Calculated properties

Task: estimate the r²SCAN result for the zinc-fluorine pair (Zn(Ga)–F(N)) in Ga1 N1 (lowest-energy structure taken separately for each charge) (remark: not checked against measurements).
Answer: relaxation volume in charge state -1 with the Fermi level at the valence band maximum 6.1 Å^3, Ω_rel for q = -1 with EF at the conduction-band minimum 0.4 Å^3, change in formation energy per unit tensile biaxial strain in the (001) plane for charge state -1 with the Fermi level at the valence band maximum -15 meV/%, dE_f/dε for uniaxial stress ∥ [100] (ε > 0 in tension, q = -1, EF = E_VBM, min. over orientations) -47 meV/% and strain coefficient of the formation energy (tension positive) for uniaxial loading along [100] with free lateral relaxation, most positive over orientations, charge -1, Fermi level at EV 56 meV/%

Q: What does r2SCAN+rVV10 give for acetic acid adsorbed on hydroxylated monoclinic ZrO2(-111), with 2.3 terminal OH, 2.3 bridging OH and 2.3 H2O per nm² (coverage 0.75 per nm², reacted: split into C2H3O2 (on Zr) and H (on O), 1 O-H bond opened) (remark: not checked against measurements; other products may be lower)?
A: The reactive adsorption energy E_ads vs. gas-phase adsorbate (more negative = stronger binding) is -1.79 eV.

Task: estimate the HSE06 result for the fluorine-silicon pair (F(i)–Si(C)) in 4H-SiC (space group P6_3mc) (lowest-energy structure taken separately for each charge) (remark: its two charges lie on unlike sites or axes; not checked against measurements).
Answer: Fermi level above EV at which the stable charge state changes between +1 and -1, for a hydrostatic volume change of -1.5% 1.574 eV, Fermi level above EV at which the stable charge state changes between +1 and -1, for a hydrostatic volume change of +1.5% 1.542 eV, ε(+1/-1) − E_VBM at -2% biaxial (001) strain 1.595 eV, ε(+1/-1) − E_VBM at +2% biaxial (001) strain 1.348 eV, thermodynamic transition level (+1/-1) relative to the valence band maximum, uniaxial stress along [100] giving -1% strain, energetically preferred orientation 1.511 eV and thermodynamic transition level (+1/-1) relative to the valence band maximum, uniaxial stress along [100] giving +1% strain, energetically preferred orientation 1.504 eV

Task: estimate the LAK on r2SCAN geometries result for an In atom (bonded to 5 O at 2.06 to 2.24 Å) (the lower in coupling of 2 such) in amorphous In-Zn oxide (In:Zn = 2:1) (defect-free, quenched sample 8) (remark: such values missed their lab check, which had only other elements; a learned potential made the glass).
Answer: quadrupole coupling constant C_Q of ¹¹⁵In -163 MHz

Task: estimate the r2SCAN molecular dynamics result for a primary knock-on selenium atom in Se2 W1 (2H polytype, bonded to 3 W, 150-atom supercell at 0 K, r2SCAN+rVV10 lattice, recoil along [-1 0.24 0.76 0.03], 38° off a bond direction, passing 1.0 Å from the Se atom 3.1 Å ahead).
Answer: greatest distance of the primary recoil atom from its original site for an initial kinetic energy of 6.91 eV 1.09 angstrom, greatest distance of the primary recoil atom from its original site for an initial kinetic energy of 11.9 eV 1.93 angstrom, greatest distance of the primary recoil atom from its original site for an initial kinetic energy of 14.3 eV 2.48 angstrom, greatest distance of the primary recoil atom from its original site for an initial kinetic energy of 17.2 eV 2.85 angstrom, greatest distance of the primary recoil atom from its original site for an initial kinetic energy of 20.6 eV 3.18 angstrom and greatest distance of the primary recoil atom from its original site for an initial kinetic energy of 24.8 eV 3.61 angstrom

Q: What does r²SCAN give for a Ti vacancy in a stack of amorphous HfO2 between TiN(001) electrodes (4.2 Å inside the electrode from interface 1, at a site bonded to 6 N, 8.6×10¹³ per cm²) (remark: one site in one model; only its sign was checked against measurements)?
A: The ΔΦB,n (> 0 when the effective work function increases) is -0.01 eV.

Task: estimate the r2SCAN on PBEsol geometries result for I randomly substituted for Ru in hexagonal Ru (space group P6_3/mmc) (concentration of 6.2 per 100 host sites).
Answer: electronic density of states at the Fermi energy, N(EF) 0.83 states/(eV atom)

Task: estimate the r2SCAN ΔSCF on r2SCAN+rVV10 geometries result for a C atom (in a molecule with no bond to the surface; bonded to 2 H, O and C; one of 3 alike) of intact adsorbed Sb(OEt)3 on (101) surface of α-cristobalite SiO2 with a single-silanol density of 4.9 nm⁻² (adsorption density 0.61 nm⁻²) (remark: not checked against measurements; less sure, as electrons probably drifted into a level that the hole pulls down).
Answer: core-level C 1s binding-energy shift (relative to C bonded to 2 H, O and C in gaseous Sb(OEt)3) 0.11 eV and final-state (screening) part of the C 1s shift (relative to C bonded to 2 H, O and C in gaseous Sb(OEt)3) -0.49 eV

Q: What does r²SCAN give for the recoil ejection of InF from the surface of a-InGaZnO4 dosed with 7.7 HF per nm², starting from the bare surface (kick away from the surface along its normal, on InF as a whole, 3 In-O and 2 In-F anchoring bonds, In 1.80 Å below the topmost atom, 1.16 nm² cell, 0 K) (remark: a learned potential made the glass)?
A: The avg. Bader charge (bonded O neighbors, pre-kick) is -1.27 e.

Q: What does r2SCAN-D4/SMD//B3LYP-D4 give for aqueous-phase scission of the germanium–oxygen bond in GeH(SiH3)2-OH (a molecular model for SiGe) by the F⁻ ion (1 M etchant, 3 more waters treated explicitly, associative channel) (remark: this method missed its lab check)?
A: The ΔG of the reactant complex vs. separated reactants (25 °C) is 20.3 kJ mol⁻¹, the free energy ΔG of the reaction intermediate referenced to infinitely separated reactants (adduct, 25 °C) is 41.5 kJ mol⁻¹ and the ΔG of the product complex vs. separated reactants (25 °C) is 82.6 kJ mol⁻¹.

Q: What does CCSD(T) with measured sublimation enthalpies and rev-vdW-DF2's formation energy of the solid give for the reaction Ni(acac)2(g) + SiH3N(CH3)2(g) → NiSi(s) + 2 Hacac(g) + CH3NCH2(g) + H2(g) (Hacac: acetylacetone (enol), acac: acetylacetonate)?
A: The enthalpy of reaction at 298 K is -0.06 eV.

Q: What does r2SCAN+rVV10 give for N-for-O substitution at the (010)-plane 180° ferroelectric domain wall in o-phase (Pca2_1) HfO2 (with the tetragonal pattern kept and the polar layers in register, at -2% biaxial strain across the polar axis, charge -1, defect at (0.25, 0.75, 0.25) of the non-polar parent's cell, 3-fold O site, one defect per 52 Å² of wall) (remark: not checked against measurements; uncorrected for its images' field, which can attract the wall)?
A: The magnitude of the defect energy difference between the two domains is 0.001 eV.

Q: What does HSE06 give for yttrium-site scandium in cubic Y2O3 (space group Ia-3) (Y site with 6 O ligands, mean bond length 2.28 Å, net spin moment 0 μB when the charge is 0 and 1 μB when it is -1) (remark: from an extrapolated curve; such values missed their lab check)?
A: The reorganisation energy λ for q = -1, starting at the q = 0 equilibrium geometry is 1.31 eV and the Huang–Rhys factor in charge state -1, starting from the geometry of charge state 0 is 35.

Q: What does r2SCAN-D4/SMD//B3LYP-D4 give for the rupture of the B–O bond of B(OH)F-OSi(OH)3 (a molecular model of borosilicate glass) by the H2F3⁻ anion in water (1 M etchant, 3 more waters treated explicitly, associative channel) (remark: this method missed its lab check; rough, as its top isn't a saddle)?
A: The largest free energy barrier at 25 °C measured from the reactants or any preceding on- or off-pathway minimum is 40.5 kJ mol⁻¹ and the log10(k_Eyring/s⁻¹) per bond at 25 °C with 1 mol/L etchant is 5.7.

Task: estimate the harmonic transition-state theory on rev-vdW-DF2 result for the Al(N(CH3)2)3* → Al(N(CH3)2)2* + N(CH3)2* step on RuAl(100), Al-terminated, with a preadsorbed Cl layer of 5.0 atoms nm⁻² (1.61 nm² surface supercell) (remark: this method missed its lab check on clean surfaces' barriers; the layer rearranges into a higher form than its reference, and a lower one may exist; any barrier to entering the layer is left out; may be too fast, as any rise to the separated fragments isn't counted).
Answer: log10(sr) at 300 °C, with sr the reactive sticking coefficient without blocking by the layer 0.0

Q: What does ωB97X-V give for the oxidative addition NiCl2(g) + CH4(g) → NiH(CH3)Cl2(g) (remark: a species has a lower, rearranged form)?
A: The Hirshfeld charge on Ni in the product is 0.23 e.

Q: What does PBEsol give for a single Zn adatom on W(110) (remark: the same calculation in r2SCAN+rVV10 missed its lab check on barriers)?
A: The minimum activation energy for surface diffusion by hopping is 0.294 eV.

Task: estimate the r2SCAN+rVV10 result for a surface Al atom (bonded to 3 N, and to I of the adsorbate; 0.1 Å below the adsorbate-free surface's top heavy atom) beside reacted SiH2I2 (split into H2ISi (on Al and N) and I (on Al)) on bare, unpassivated (10-10) AlN (adsorption density 1.08 nm⁻²) (remark: other products may be lower).
Answer: minimum Al–N bond length 1.76 angstrom, max. Al-N bond distance 1.88 angstrom and aluminum–iodine bond distance to the adsorbate 2.66 angstrom

Q: What does r²SCAN give for zinc-site gold in O1 Zn1 (total magnetic moment 1 μB for q = 0 and 0 μB for q = -1) (remark: this method missed its lab check)?
A: The acceptor level (-1/0) above Ev is 0.74 eV and the acceptor level (-1/0) below Ec is 0.52 eV.
When O1 Zn1 (P63mc) is measured, the defect level above the valence band is 450 meV, or 0.45 eV (for Au, acceptor, on Zn site) and the defect level above the valence band is 0.45 eV (for Au, acceptor, photoluminescence).

Task: estimate the CCSD(T)//ωB97X-D3(BJ) result for the gas-phase ion-pair formation e⁻ + Si(NH2)(NMe2) → Si(NH2)⁻ + NMe2⁺ (rearranged) + e⁻ (remark: not checked against measurements; a ground state's spin is unsure).
Answer: thermodynamic threshold energy at 0 K 9.49 eV

Q: What does r²SCAN give for the strontium-magnesium pair (Sr(La)–Mg(Al)) in rhombohedral LaAlO3 (space group R-3c) (lowest-energy structure taken separately for each charge) (remark: rough, as the host's stress is far from linear; the pair may not be bound; not checked against measurements)?
A: The relaxation volume in charge state -2 with the Fermi level at the valence band maximum is 7.9 Å^3, the Ω_rel for q = -2 with EF at the conduction-band minimum is 9.8 Å^3, the change in formation energy per unit tensile biaxial strain in the (001) plane for charge state -2 with the Fermi level at the valence band maximum is -140 meV/%, the dE_f/dε for uniaxial stress ∥ [100] (ε > 0 in tension, q = -2, EF = E_VBM, min. over orientations) is -40 meV/% and the strain coefficient of the formation energy (tension positive) for uniaxial loading along [100] with free lateral relaxation, most positive over orientations, charge -2, Fermi level at EV is -24 meV/%.

Task: estimate the PW6B95-D3(BJ)//ωB97X-D3(BJ) result for the gas-phase ligand exchange ZrCl4 + GeH4 → ZrHCl3 + GeH3Cl (remark: not checked against measurements; the saddle lies below the separated products).
Answer: activation enthalpy ΔH‡ at 298 K for the singlet pathway from isolated reactants 130.5 kJ mol⁻¹

Task: estimate the RPBE on r2SCAN geometries result for dissolved Rh in Mo2C (space group Pbcn) (rich limits set by the pure elements or spontaneous vacancies, ignoring other compounds) (remark: the same calculation in r2SCAN missed its lab check).
Answer: Q (V_Mo mechanism, equilibrium, Mo-rich, from the most stable site) 4.78 eV and Q (V_Mo mechanism, equilibrium, C-rich, from the most stable site) 4.51 eV

Q: What does r²SCAN give for a Zn atom (bonded to 4 O; 2.90 Å from the defect) at interstitial H (charge +1; as a hydroxyl; nearest metals Zn at 2.2 Å, Zn at 2.4 Å, Zn at 2.6 Å, Zn at 2.7 Å and In at 2.8 Å) in amorphous indium zinc oxide with an atomic In:Zn ratio of 1:5 (remark: not checked against measurements; a learned potential made the glass; without the cell's charged background, about 0.2 eV higher per unit of positive charge; with the core hole its sign may differ)?
A: The Zn 1s XPS binding energy shift (initial-state approximation) referenced to the mean of all Zn sites in the defect-free film is 0.13 eV and the change in the atom's initial-state Zn 1s binding energy on introducing the defect is -0.02 eV.